Compound  Symmetry  System  Theory  Work function [eV]
HfPdCu (110) surface  #123  t_film = 9.5 Å  r²SCAN  4.33